Relaxed structures from a DFT study of N on O's site near the interface of monoclinic HfO2(001) on amorphous SiO2

They can include metastable forms and reference structures, such as a clean host or a free molecule. Learned potentials proposed many of the starting structures, and made any amorphous part.

A periodic cell (Hf100NO355Si78, charge -1), relaxed in HSE06:
534
Lattice="11.5873 11.5557 0 -11.3424 11.5557 0 0 0 26.6217" pbc="T T T"
O -0.92 1.805 0.105
O 0.488 4.109 0.067
O 2.889 8.642 0.08
O -3.518 8.822 0.097
O 7.945 8.848 0.106
O -8.002 11.289 0.083
O 3.467 11.324 0.105
O -0.837 13.376 0.106
O 0.651 15.628 0.054
O 2.996 20.183 0.087
O 1.2 6.736 0.222
O 1.293 18.277 0.205
O -5.265 15.709 0.34
O 6.283 15.713 0.314
O -1.844 5.316 0.526
O 0.6 9.306 0.521
N -8.534 13.892 0.525
O 2.908 13.855 0.515
O -1.715 16.84 0.542
O 0.709 20.85 0.506
O -3.87 11.76 0.64
O 7.61 11.836 0.624
O 5.477 7.051 0.724
Hf -5.785 11.419 0.652
Hf 5.728 11.422 0.675
O -6.008 7.013 0.762
Hf 3.574 6.78 0.925
Hf -1.466 9.018 0.972
Hf 3.67 18.343 0.954
Hf -1.34 20.574 0.968
Hf 0.878 2.262 1.206
Hf 0.909 13.788 1.226
Hf -3.703 4.496 1.256
Hf -3.656 16.04 1.251
Hf -2.228 12.353 1.411
Hf 9.295 12.367 1.408
Hf -6.757 14.699 1.356
Hf 4.853 14.755 1.398
Hf -9.059 10.115 1.535
Hf 0.129 5.587 1.593
Hf 2.416 10.097 1.552
Hf 0.239 17.14 1.584
Hf -4.65 8.006 1.676
Hf 6.829 8.008 1.679
O 3.621 4.953 1.818
O -10.179 11.843 1.777
O 1.324 11.873 1.784
O -3.054 14.235 1.797
O 8.444 14.253 1.822
O 3.739 16.46 1.765
O -5.63 9.73 1.883
O 5.859 9.755 1.893
O -0.844 7.358 2.006
O -0.713 18.911 2.008
O -1.334 10.694 2.398
O 10.127 10.692 2.397
O -5.889 13.008 2.367
O 5.593 13.007 2.364
O -3.726 6.173 2.473
O 1.029 15.334 2.544
O -3.593 17.754 2.452
O 0.915 3.793 2.563
O -8.179 8.352 2.565
O 3.285 8.36 2.566
O -2.854 8.676 2.718
O 8.621 8.682 2.722
O -0.518 13.306 2.742
O -0.647 1.743 2.768
O -7.627 10.961 2.8
O 3.845 10.963 2.804
O 6.424 15.576 2.831
O 1.794 17.827 2.822
O 1.641 6.285 2.853
O -4.975 15.614 2.872
O -1.152 5.117 3.229
O 3.664 14.411 3.23
O -1.011 16.679 3.244
O 1.248 9.742 3.272
O -3.191 12.124 3.293
O 8.272 12.121 3.285
O -7.775 14.441 3.284
O 1.372 21.289 3.274
O -5.578 7.586 3.494
O 5.879 7.589 3.483
Hf -11.121 11.562 3.643
Hf 2.625 4.645 3.708
Hf -1.973 6.971 3.707
Hf -6.636 9.354 3.739
Hf 4.835 9.356 3.748
Hf 0.337 11.558 3.651
Hf 7.277 13.848 3.687
Hf -4.209 13.859 3.679
Hf 2.739 16.178 3.694
Hf -1.853 18.529 3.704
Hf -7.371 12.616 4.026
Hf 4.093 12.613 4.033
Hf -0.599 3.347 4.148
Hf 1.767 7.94 4.131
Hf -2.802 10.308 4.095
Hf 8.67 10.312 4.094
Hf 1.887 19.495 4.121
Hf -5.15 5.695 4.175
Hf -0.491 14.912 4.158
Hf -5.023 17.258 4.177
O 2.057 12.35 4.416
O -9.407 12.364 4.41
O -2.61 3.045 4.515
O 4.328 5.409 4.507
O -4.813 10.038 4.456
O 6.657 10.033 4.465
O -2.49 14.595 4.513
O 4.441 16.949 4.481
O -0.244 7.569 4.57
O -0.119 19.119 4.568
O -0.923 10.558 5.047
O 10.542 10.559 5.048
O -5.48 12.875 5.04
O 5.985 12.879 5.037
O 1.305 3.644 5.118
O -3.251 5.937 5.123
O 1.425 15.194 5.103
O -3.125 17.491 5.121
O -7.826 8.252 5.158
O 3.642 8.261 5.164
O -0.19 13.024 5.341
O -0.309 1.474 5.354
O 2.069 6.085 5.429
O -2.516 8.389 5.375
O -7.088 10.722 5.353
O 4.382 10.727 5.357
O -4.74 15.337 5.409
O 6.727 15.341 5.391
O 2.187 17.629 5.416
O -2.39 19.944 5.376
O 1.361 8.979 5.925
O -3.185 11.298 5.929
O 8.281 11.31 5.925
O -7.743 13.591 5.921
O 3.718 13.607 5.905
O 1.486 20.526 5.922
O -0.967 4.391 5.96
O -0.845 15.937 5.964
O -5.511 6.599 6.051
O 5.962 6.609 6.064
Hf 1.596 1.745 6.283
Hf -2.978 4.061 6.343
Hf -0.614 8.625 6.34
Hf -5.185 10.968 6.289
Hf 6.287 10.966 6.294
Hf 1.715 13.299 6.282
Hf -2.864 15.613 6.345
Hf -0.489 20.181 6.336
Hf 3.935 6.363 6.381
Hf 4.049 17.918 6.37
Hf -8.36 9.658 6.74
Hf 3.107 9.66 6.745
Hf -1.441 11.978 6.709
Hf 10.03 11.979 6.707
Hf -6.026 14.309 6.719
Hf 5.442 14.313 6.715
Hf 0.772 5.066 6.787
Hf -3.766 7.353 6.788
Hf 0.893 16.624 6.785
Hf -3.638 18.909 6.792
O -9.335 11.444 7.041
O 2.137 11.451 7.045
O -4.752 9.128 7.104
O 6.723 9.133 7.113
O -2.373 13.793 7.138
O 9.094 13.796 7.138
O 4.487 16.093 7.143
O 4.367 4.537 7.152
O -0.151 6.86 7.239
O -0.03 18.414 7.237
O -0.588 10.283 7.646
O -0.465 21.838 7.646
O 1.652 3.359 7.723
O -5.134 12.608 7.663
O 6.33 12.612 7.66
O 1.772 14.915 7.715
O -2.894 5.661 7.773
O -7.465 7.962 7.767
O 4.002 7.968 7.774
O -2.771 17.215 7.774
O -6.68 10.523 7.934
O 4.788 10.524 7.936
O 0.105 1.292 7.957
O 2.451 5.922 8.049
O -2.111 8.196 8.035
O 0.226 12.849 7.951
O -4.317 15.183 8.004
O 7.144 15.184 7.995
O 2.571 17.476 8.041
O -1.985 19.752 8.039
O 2.008 9.305 8.511
O -2.516 11.639 8.521
O 8.947 11.64 8.52
O 4.403 13.991 8.539
O 2.132 20.859 8.51
O -0.311 4.709 8.623
O -7.057 13.992 8.55
O -0.187 16.265 8.623
O -4.801 7.037 8.681
O 6.669 7.039 8.689
Hf -5.798 8.809 8.935
Hf 5.67 8.81 8.94
Hf -10.376 11.114 8.871
Hf 1.088 11.116 8.872
Hf -3.432 13.429 8.902
Hf 8.034 13.43 8.898
Hf 3.324 4.21 8.975
Hf 3.444 15.765 8.969
Hf -1.232 6.514 9.064
Hf -1.111 18.069 9.066
Hf -6.639 12.154 9.284
Hf 4.826 12.156 9.283
Hf 0.161 2.895 9.374
Hf -4.365 5.208 9.431
Hf -2.087 9.835 9.356
Hf 9.378 9.837 9.355
Hf 0.281 14.451 9.372
Hf -4.241 16.764 9.435
Hf 2.612 19.112 9.449
Hf 2.491 7.557 9.452
O -4.073 9.537 9.73
O 7.394 9.537 9.736
O -8.636 11.815 9.666
O 2.83 11.815 9.668
O -1.827 2.439 9.873
O 0.528 7.106 9.924
O -1.705 13.994 9.874
O -6.246 16.453 9.868
O 5.217 16.451 9.862
O 0.65 18.661 9.924
O -0.21 10.134 10.203
O -0.088 21.69 10.203
O 2.021 3.18 10.312
O -4.755 12.398 10.257
O 6.709 12.4 10.255
O 2.141 14.736 10.306
O -2.505 5.38 10.399
O -7.042 7.738 10.391
O 4.425 7.739 10.396
O -2.381 16.933 10.4
O -6.326 10.228 10.513
O 5.14 10.23 10.516
O 0.588 12.548 10.549
O -4.006 14.847 10.536
O 7.459 14.849 10.531
O 0.466 0.992 10.551
O 2.833 5.601 10.64
O 2.955 17.155 10.636
O -1.771 7.912 10.734
O -1.648 19.465 10.738
O 2.11 8.836 11.111
O -2.495 10.95 11.14
O 8.97 10.953 11.14
O -7.023 13.173 11.073
O 4.44 13.18 11.068
O 2.232 20.389 11.109
O -0.212 3.873 11.256
O -0.091 15.426 11.256
O -4.751 6.121 11.519
Hf -9.021 12.764 11.524
Hf 2.444 12.766 11.523
O -4.627 17.677 11.526
Hf -2.248 3.627 11.582
Hf 4.711 5.926 11.627
Hf -4.402 10.454 11.601
Hf 7.064 10.457 11.604
Hf -2.126 15.182 11.585
Hf 4.832 17.48 11.622
Hf 0.116 8.249 11.71
Hf 0.237 19.803 11.71
Hf -0.709 11.531 11.83
Hf 10.756 11.531 11.83
Hf -5.213 13.754 11.794
Hf 6.252 13.756 11.791
Hf -7.614 9.464 11.895
Hf 3.851 9.467 11.898
Hf 1.556 4.59 12.03
Hf 1.676 16.147 12.028
O -8.444 11.138 12.346
O 3.022 11.142 12.347
Hf -3.051 7.029 12.38
O -3.939 8.756 12.378
O 7.528 8.76 12.383
Hf -2.93 18.587 12.387
O -6.333 15.41 12.492
O 5.133 15.413 12.49
O 1.462 6.872 12.575
O 1.584 18.423 12.571
O -0.447 9.836 12.711
O -0.325 21.391 12.71
O 2.541 2.888 12.848
O -1.708 13.201 12.8
O 9.758 13.203 12.799
O 2.663 14.446 12.845
O -4.14 12.225 12.88
O 7.325 12.228 12.879
O -7.463 7.707 12.999
O 4.003 7.712 13.003
O -3.729 14.624 13.043
O 7.736 14.626 13.04
O -2.116 4.94 13.085
O -6.009 10.504 13.085
O 5.455 10.507 13.088
O -1.994 16.497 13.088
O -0.979 7.066 13.178
O -10.654 12.204 13.155
O 0.809 12.205 13.156
O -0.856 18.623 13.183
O 3.288 5.391 13.272
O 3.409 16.942 13.271
Si -7.346 14.659 13.541
Si 4.118 14.664 13.539
Si 2.716 6.881 13.589
O -6.564 13.153 13.603
O 4.902 13.158 13.599
Si -3.096 13.257 13.644
Si 8.369 13.26 13.642
Si 2.837 18.433 13.587
O 0.474 4.776 13.653
O 0.596 16.331 13.654
Si -0.879 5.576 13.934
Si -0.756 17.131 13.937
Si -6.312 11.605 14.232
Si 5.152 11.611 14.232
O 1.599 9.818 14.272
O 1.721 21.369 14.268
O -3.384 6.922 14.365
O -3.267 18.48 14.37
Si -10.646 11.271 14.463
Si 0.818 11.275 14.466
O 2.303 7.402 15.067
O -7.545 11.05 15.072
O -0.685 11.01 15.065
O 10.781 11.009 15.061
O 3.917 11.064 15.075
O -7.451 15.069 15.054
O 4.013 15.068 15.055
O 2.422 18.953 15.064
O -3.149 13.233 15.268
O 8.316 13.236 15.266
O -5.211 11.801 15.385
O 6.254 11.806 15.384
O -1.06 5.362 15.533
Si 1.615 8.794 15.539
O -0.937 16.92 15.537
Si 1.735 20.346 15.536
O -2.498 9.095 15.572
O 8.965 9.097 15.576
O -9.837 11.949 15.716
O 1.624 11.954 15.72
Si -3.23 7.645 15.775
Si -3.113 19.204 15.78
O 0.073 8.641 15.969
Si -1.111 9.763 16.019
O 0.192 20.195 15.965
Si -0.988 21.32 16.017
Si -4.457 12.938 16.231
Si 7.009 12.941 16.23
Si -8.57 11.117 16.298
Si 2.893 11.125 16.302
O -4.688 7.833 16.423
O 6.774 7.845 16.431
O -5.35 14.289 16.437
O 6.119 14.294 16.437
Si -6.742 15.132 16.488
Si 4.725 15.136 16.487
O -9.007 9.588 16.676
O 2.46 9.594 16.678
O 4.771 5.151 16.779
O 4.895 16.712 16.776
O -2.425 6.872 16.982
O -2.311 18.426 16.985
Si -1.203 5.826 17.07
Si -1.086 17.383 17.074
O -1.228 10.314 17.515
O 10.242 10.322 17.512
O -7.821 14.516 17.508
O 3.652 14.522 17.513
O 0.165 6.537 17.558
O -7.938 11.872 17.563
O 3.522 11.878 17.57
O 0.277 18.101 17.565
O -6.885 7.707 17.654
O 4.576 7.703 17.659
O -4.135 12.329 17.691
O 7.328 12.331 17.691
Si -5.374 8.307 17.786
Si 6.084 8.313 17.794
Si 4.207 6.143 17.933
O -5.126 9.89 17.866
O 6.319 9.899 17.874
Si 4.324 17.705 17.925
O 2.63 5.986 18.137
O 2.745 17.551 18.118
O -1.438 4.662 18.215
O -1.319 16.22 18.221
Si -8.272 13.24 18.368
Si 3.196 13.248 18.375
O 1.497 1.702 18.696
Si -4.428 11.079 18.71
Si 7.034 11.083 18.712
O 1.624 13.274 18.704
Si 1.205 6.36 18.772
Si 1.325 17.918 18.77
Si -1.398 10.588 19.081
Si 10.066 10.586 19.079
O -4.811 7.688 19.188
O 6.648 7.701 19.198
O 4.99 5.656 19.255
O 5.093 17.216 19.255
O -2.994 10.698 19.377
O 8.468 10.691 19.37
O -0.598 11.935 19.447
O 10.86 11.933 19.456
O 1.323 7.72 19.613
O 1.448 19.271 19.621
Si -0.749 4.372 19.687
O 0.654 5.181 19.727
O -7.37 13.279 19.686
O 4.099 13.285 19.694
Si -0.626 15.932 19.692
O 0.784 16.729 19.72
Si 0.39 1.462 19.857
O -0.713 9.392 19.937
O -5.522 11.378 19.854
O 5.953 11.393 19.866
Si 0.511 13.024 19.858
O -0.592 20.941 19.927
O -0.434 2.831 20.002
O -0.319 14.389 20.008
Si -5.327 6.427 20.055
Si 6.142 6.434 20.064
O -4.092 5.44 20.312
O -3.952 17.022 20.326
O -9.64 10.119 20.449
Si 0.734 8.914 20.497
O 1.826 10.12 20.452
Si 0.854 20.47 20.497
Si -6.518 12.34 20.676
Si 4.945 12.344 20.686
O -1.677 4.857 20.92
O -1.543 16.428 20.928
O -10.148 12.545 21.201
O 1.313 12.548 21.204
Si -3.143 5.009 21.546
O -6.004 6.822 21.48
O 5.454 6.821 21.485
O -7.654 11.539 21.544
O -5.492 13.278 21.476
O 5.957 13.275 21.514
Si -9.256 11.226 21.585
Si 2.204 11.229 21.586
O 3.807 11.542 21.55
Si -3.01 16.57 21.558
O 0.572 8.463 22.047
O -6.096 15.751 21.98
O 5.347 15.754 21.988
O 0.682 20.023 22.046
O -3.58 15.143 22.132
O 7.869 15.148 22.145
Si -5.081 14.548 22.363
Si 6.369 14.559 22.377
Si 5.03 5.691 22.569
Si 5.154 17.258 22.568
O -3.176 6.195 22.669
O -3.047 17.739 22.7
O -9.734 10.585 23.012
O 1.727 10.594 23.017
O 3.536 5.808 23.103
O 3.663 17.385 23.107
Si 0.757 9.318 23.407
Si 0.878 20.875 23.407
O -5.459 5.841 23.849
O -0.685 9.802 23.924
O -5.254 13.991 23.875
O 6.18 14.031 23.902
O -5.345 17.396 23.853
O -0.557 21.362 23.939
Si -4.066 6.614 23.975
Si -3.95 18.156 23.998
O -4.342 8.175 24.233
O 7.121 8.164 24.257
O -1.19 12.241 24.327
O 10.252 12.25 24.327
O -0.217 2.962 24.433
O 1.706 4.652 24.373
O -0.087 14.521 24.419
O 1.819 16.243 24.361
Si 3.226 5.118 24.55
O -3.171 10.404 24.488
O 8.292 10.399 24.479
O 1.337 8.404 24.602
O -7.765 12.913 24.577
O 3.66 12.978 24.596
Si 3.332 16.73 24.561
O 1.456 19.944 24.592
O -0.756 5.487 24.752
Si -1.644 10.751 24.792
Si 9.817 10.76 24.792
O -7.171 15.394 24.834
O -0.653 17.028 24.767
Si -6.511 13.929 24.881
Si 4.929 13.986 24.902
O 4.254 15.44 24.914
Si 0.326 4.341 25.075
Si 0.45 15.902 25.07
Si -0.337 1.573 25.207
Si -0.235 13.15 25.213
O -3.308 6.038 25.284
Si -4.18 9.409 25.288
Si 7.287 9.414 25.29
O -3.209 17.568 25.315
O -10.196 12.539 25.597
O 3.47 6.143 25.718
O -5.51 10.188 25.705
O 5.964 10.213 25.707
O 1.265 12.615 25.68
O 3.571 17.763 25.715
Si -1.773 6.213 25.77
Si -1.67 17.746 25.794
O -1.301 7.716 26.005
Si 2.898 12.645 25.992
Si -8.568 12.651 25.984
O -1.211 19.253 26.016
Si 1.385 8.213 26.202
Si 1.5 19.757 26.192
O -6.039 13.344 26.333
O -1.471 10.744 26.404
O 9.979 10.747 26.407
O 5.338 13.393 26.372
